Formula  Space group  Functional  Remark  Result
Y3HfCo8  R3m, #160  r²SCAN  -  4d orbital population per Y atom (occupied states) 2.4; E_F-referenced center of mass of the occupied Y 4d partial DOS -2.51 eV; 5d orbital population per Hf atom (occupied states) 3.1; E_F-referenced center of mass of the occupied Hf 5d partial DOS -2.55 eV; 3d orbital population per Co atom (occupied states) 7.8; E_F-referenced center of mass of the occupied Co 3d partial DOS -2.32 eV
Cu3Fe2(SeO3)6  P21/c, #14  r2SCAN+U  -  ratio of bulk to shear moduli (K/G) 1.71; longitudinal sound velocity v_L 4.74 km s⁻¹; shear wave velocity 2.71 km s⁻¹; mean sound speed 3.01 km s⁻¹; characteristic Debye temperature Θ 377 K; minimum lattice thermal conductivity 1.0 W m-1 K-1
FeRh4AgGa2  P4/mmm, #123  r²SCAN  -  imaginary part of the dielectric constant due to interband transitions at 0.5 eV 26; imaginary part of the dielectric constant due to interband transitions at 0.75 eV 19; imaginary part of the dielectric constant due to interband transitions at 1 eV 24; imaginary part of the dielectric constant due to interband transitions at 1.25 eV 32; imaginary part of the dielectric constant due to interband transitions at 1.5 eV 29; imaginary part of the dielectric constant due to interband transitions at 2 eV 25
Ba2PrWO6  C2/m, #12  HSE06  4f levels left out  theoretical band gap E_g 0.9 eV
YMg2Au4Ga  R-3m  r²SCAN  -  theoretical band gap E_g 0.0 eV
PuFeAl  C2/m, #12  r²SCAN  -  6d orbital population per Pu atom (occupied states) 2.8; E_F-referenced center of mass of the occupied Pu 6d partial DOS -2.60 eV; 5f orbital population per Pu atom (occupied states) 5.3; E_F-referenced center of mass of the occupied Pu 5f partial DOS -1.21 eV; 3d orbital population per Fe atom (occupied states) 6.7; E_F-referenced center of mass of the occupied Fe 3d partial DOS -2.58 eV
ordered Hf0.5Zr0.5Nb  Cmm2, #35  r²SCAN  -  width of the energy range where the principal components of Re ε differ in sign 0.00 eV; average interband ε₂ between 800 and 2500 nm 56
EuAuAs  P63/mmc  r²SCAN  -  mean Bader atomic volume of europium 19.9 Å³; mean Bader atomic volume of gold 25.9 Å³; mean Bader atomic volume of arsenic 25.1 Å³
ErIrGe2  Immm, #71  r²SCAN  -  imaginary part of the dielectric constant due to interband transitions at 0.5 eV 46; imaginary part of the dielectric constant due to interband transitions at 0.75 eV 27; imaginary part of the dielectric constant due to interband transitions at 1 eV 23; imaginary part of the dielectric constant due to interband transitions at 1.25 eV 19; imaginary part of the dielectric constant due to interband transitions at 1.5 eV 15; imaginary part of the dielectric constant due to interband transitions at 2 eV 13
Li5TcO5  C2/m, #12  r²SCAN  -  maximum spin moment within an atomic sphere 1.02 μ_B
SrY2InO  P4/mmm, #123  r²SCAN  -  2p orbital population per O atom (occupied states) 5.0; E_F-referenced center of mass of the occupied O 2p partial DOS -6.02 eV
KGdS2  R-3m  r2SCAN+rVV10  -  average spin moment per Gd atom including induced moments 7 μ_B